{"formula": "B32 GaLi", "case": "cell and coordinates from the r²SCAN meta-GGA", "xc": "LAK", "mean Fermi velocity [×10⁵ m/s]": 7.01}
{"formula": "Bi2Pd2Sr", "sg": "No. 129", "case": "cell and coordinates from the r²SCAN meta-GGA", "xc": "r2SCAN with spin–orbit coupling", "remark": "without dispersion, so weakly bound layers or chains may lie too far apart", "mean Fermi velocity [×10⁵ m/s]": 4.97}
{"formula": "OsSiTi", "sg": "No. 46", "case": "r2SCAN-relaxed structure, c < a < b", "xc": "HSE06", "mean Fermi velocity [×10⁵ m/s]": 3.73}
{"formula": "Ca5Ir", "sg": "No. 62", "case": "r2SCAN-relaxed structure, c < a < b", "xc": "r2SCAN with spin–orbit coupling", "mean Fermi velocity [×10⁵ m/s]": 3.45}
{"formula": "Ti2PbC", "sg": "P63/mmc", "case": "r2SCAN structure", "xc": "PBEsol", "mean Fermi velocity [×10⁵ m/s]": 4.89}
{"formula": "Ti2AlC MAX phase", "sg": "P63/mmc", "case": "r2SCAN structure", "xc": "LAK", "mean Fermi velocity [×10⁵ m/s]": 5.54}
{"formula": "HfVSi", "sg": "P4/nmm", "case": "r2SCAN structure", "xc": "r2SCAN", "mean Fermi velocity [×10⁵ m/s]": 5.00}
{"formula": "CuInY", "sg": "No. 189", "case": "cell and coordinates from the r²SCAN meta-GGA", "xc": "PBEsol", "mean Fermi velocity [×10⁵ m/s]": 5.15}
{"formula": "chromium diphosphide", "sg": "No. 12", "case": "r2SCAN-relaxed structure, b < c < a", "xc": "r2SCAN", "mean Fermi velocity [×10⁵ m/s]": 3.59}
{"formula": "rock-salt YP", "sg": "Fm-3m", "case": "r2SCAN structure", "xc": "r2SCAN with spin–orbit coupling", "mean Fermi velocity [×10⁵ m/s]": 5.97}
{"formula": "Li13Sn5", "sg": "No. 164", "case": "cell and coordinates from the r²SCAN meta-GGA", "xc": "LAK", "mean Fermi velocity [×10⁵ m/s]": 8.48}
{"formula": "CdPPd5", "sg": "No. 123", "case": "cell and coordinates from the r²SCAN meta-GGA", "xc": "PBEsol", "mean Fermi velocity [×10⁵ m/s]": 6.15}
{"formula": "Ge2Ni3Sr", "sg": "No. 194", "case": "cell and coordinates from the r²SCAN meta-GGA", "xc": "LAK", "mean Fermi velocity [×10⁵ m/s]": 6.30}
{"formula": "IrNb3", "sg": "No. 223", "case": "cell and coordinates from the r²SCAN meta-GGA", "xc": "LAK", "mean Fermi velocity [×10⁵ m/s]": 5.51}
{"formula": "Cu2GeTe4Zn", "sg": "No. 121", "case": "cell and coordinates from the r²SCAN meta-GGA", "xc": "PBEsol", "remark": "without dispersion, so weakly bound layers or chains may lie too far apart; its Fermi surface is small, so slight doping could change this greatly; it has a gap, or nearly one, in some functional, so may be no metal", "mean Fermi velocity [×10⁵ m/s]": 3.77}
{"formula": "Al4Zr5", "sg": "No. 193", "case": "cell and coordinates from the r²SCAN meta-GGA", "xc": "r2SCAN with spin–orbit coupling", "mean Fermi velocity [×10⁵ m/s]": 3.12}
{"formula": "AsSiTa", "sg": "No. 129", "case": "cell and coordinates from the r²SCAN meta-GGA", "xc": "PBEsol", "mean Fermi velocity [×10⁵ m/s]": 4.58}
{"formula": "Bi2Hf", "sg": "No. 58", "case": "r2SCAN-relaxed structure, c < a < b", "xc": "HSE06", "remark": "without dispersion, so weakly bound layers or chains may lie too far apart", "mean Fermi velocity [×10⁵ m/s]": 4.50}
{"formula": "BaMg2Sn2", "sg": "No. 129", "case": "cell and coordinates from the r²SCAN meta-GGA", "xc": "r2SCAN", "mean Fermi velocity [×10⁵ m/s]": 9.46}
{"formula": "N6Ta5", "sg": "No. 193", "case": "cell and coordinates from the r²SCAN meta-GGA", "xc": "HSE06", "mean Fermi velocity [×10⁵ m/s]": 3.98}
{"formula": "IrTi", "sg": "No. 123", "case": "cell and coordinates from the r²SCAN meta-GGA", "xc": "r2SCAN with spin–orbit coupling", "remark": "the lattice has imaginary phonons at 295 K in one or more functionals", "mean Fermi velocity [×10⁵ m/s]": 5.17}
{"formula": "PdP3", "sg": "Im-3", "case": "r2SCAN structure", "xc": "HSE06", "mean Fermi velocity [×10⁵ m/s]": 3.52}
{"formula": "Ni2Si2Y", "sg": "No. 139", "case": "cell and coordinates from the r²SCAN meta-GGA", "xc": "HSE06", "mean Fermi velocity [×10⁵ m/s]": 7.13}
{"formula": "CGe3Mo5", "sg": "No. 193", "case": "cell and coordinates from the r²SCAN meta-GGA", "xc": "r2SCAN", "mean Fermi velocity [×10⁵ m/s]": 3.19}